Compound; System; Method; Remark; Result
a-InZnO (In:Zn = 5:1); "In atom (bonded to 6 O; 2.67 Å from the defect) at interstitial H (charge +1; as a hydroxyl; nearest metals In at 2.6 Å, In at 2.7 Å, In at 2.8 Å, In at 2.9 Å and In at 3.1 Å)"; HSE06 on r²SCAN geometries; "such values missed their lab check, which had only other elements; a learned potential made the glass"; QCC C_Q for In-115 -90 MHz
amorphous In-Ga-Zn oxide (In:Ga:Zn = 2:3:1); "In atom (with a share of the trapped electrons; neighbours O at 2.13, 2.13, 2.18 and 2.54 Å; nearest metal Ga at 2.62 Å; 1.84 Å from the defect) at an O vacancy holding one H (charge -1; as H on metal; the missing O was bonded to 1 In and 2 Ga; nearest metals Ga at 1.7 Å, In at 1.8 Å, Ga at 2.1 Å, Ga at 3.0 Å and Ga at 3.5 Å)"; DFT-r2SCAN; "such values missed their lab check, which had only other elements; a learned potential made the glass; the structure isn't a minimum in HSE06; metals trap two of the electrons, and in HSE06 such forms are almost never as stable as charge +1; includes a lasting rearrangement of the glass"; "QCC C_Q for In-115 -363 MHz; η (EFG) 0.34"
amorphous In-Ga-Zn oxide (In:Ga:Zn = 2:1:2); "In atom (bonded to 6 O; to 5 O without the defect; 2.73 Å from the defect) at an O vacancy holding one H (charge +1; as H on metal; the missing O was bonded to 2 In and 1 Zn; nearest metals In at 2.1 Å, Zn at 2.5 Å, Zn at 2.6 Å, In at 2.7 Å and Zn at 3.2 Å)"; LAK on r²SCAN geometries; "such values missed their lab check, which had only other elements; a learned potential made the glass"; QCC C_Q for In-115 297 MHz
amorphous 10:1:1 indium-gallium-zinc oxide; "In atom (bonded to 6 O; 3.91 Å from the defect) at an O vacancy with one H 2.1 Å away (charge -1; as H on metal; the missing O was bonded to 3 In and 1 Zn; the metals nearest to the vacant site are In at 1.6 Å, In at 1.8 Å, Zn at 2.4 Å, In at 2.8 Å and In at 3.5 Å)"; LAK on r²SCAN geometries; "such values missed their lab check, which had only other elements; a learned potential made the glass; it may ionize in a larger cell; metals trap two of the electrons, and in HSE06 such forms are almost never as stable as charge +1"; QCC C_Q for In-115 -309 MHz